Calculations on the rupture of the Si–N linkage of the SiF₂-NH moiety in a ring-shaped silicon nitride model cluster, SiF₂NH(SiH₂NH)₃, by the OH⁻ ion in water (associative pathway, 3 additional explicit waters, etchant concentration 1 mol/L) with ωB97M-V/C-PCM//B3LYP-D4 (remark: this method missed its lab check) yield a G(product complex) − G(separated reactants) at 25 °C of -74.5 kJ/mol.

Calculations on oxidative attack by aqueous Br₂ on the Ge–H bond of the Ge model cluster GeH(GeH₃)₂-H (+3 explicit H2O, 1 M etchant, 1-step oxidation) with r2SCAN-D4/SMD//B3LYP-D4 (remark: this method missed its lab check) yield a G(product complex) − G(separated reactants) at 25 °C of -204.6 kJ/mol.

With r2SCAN-D4/SMD//B3LYP-D4, we obtain for the reaction Si(SiH₃)(OH)₂-SiH₃ + OH⁻ (Si-Si cleavage, aqueous, Si cluster model) (associative path, 1 extra explicit water, 1 M etchant) (remark: this method missed its lab check; with so few waters the separated reactants lie too high, so the etchant seems too reactive) a G(product complex) − G(separated reactants) at 25 °C of -137.2 kJ/mol.

With ωB97M-V/C-PCM//B3LYP-D4, we obtain for the aqueous cleavage of the Si-O bond of SiF3-OSi(OH)F2 (a cluster model of SiO2) by water (helped by H3PO4) (3 further explicit waters, etchant at 1 mol/L, associative path) (remark: this method missed its lab check) a G(product complex) − G(separated reactants) at 25 °C of 22.3 kJ/mol.

With ωB97M-V/C-PCM//B3LYP-D4, we obtain for the aqueous cleavage of the Sn-O bond of Sn(OH)3-OZn(OH)(H2O)2 (a cluster model of an oxide of In, Ga, Zn or Sn, such as IGZO or ITO) by HF with H3O⁺ (route starting with metal binding of the new group, in 1 M pre-associated etchant with 3 extra explicit solvent waters) (remark: this method missed its lab check; includes the metal's uptake of water; the metal may hold too few waters; forms with a further bridge, which can be much lower, were left out) a G(product complex) − G(separated reactants) at 25 °C of -209.2 kJ/mol.

With LC-ωPBE-D3(BJ)/SMD//B3LYP-D4, we obtain for the aqueous-phase reaction in which peroxyacetic acid oxidizes the Ge-Ge bond of the germanium model cluster Ge(OH)₂F-GeH₃ (with 3 extra water molecules treated explicitly, 1 mol L⁻¹ etchant, oxidation via a multistep mechanism) (remark: this method missed its lab check) a G(product complex) − G(separated reactants) at 25 °C of -350.4 kJ/mol.

With DLPNO-CCSD(T)/CBS//B3LYP-D4 plus ωB97M-V/SMD solvation, we obtain for the reaction of SiH₂(SiH₃)-H with H₃O⁺ in water that cleaves the Si-H bond by acid hydrolysis (cluster model of silicon) (microsolvated by 3 additional H2O, c(etchant) = 1 mol/L, direct path without an adduct) (remark: this method missed its lab check; a structure keeps a stray imaginary mode; probably too high, as the hydronium must stay beside the bond) a G(product complex) − G(separated reactants) at 25 °C of 0.6 kJ/mol.

With PBE0-D3(BJ)/SMD//B3LYP-D4, we obtain for aqueous-phase Si–Si bond scission by water (aided by NH₃) in the SiH(SiH₃)(OH)-SiH₃ cluster model of Si (associative pathway, 3 additional explicit waters, etchant concentration 1 mol/L) (remark: this method missed its lab check) a G(product complex) − G(separated reactants) at 25 °C of -57.2 kJ/mol.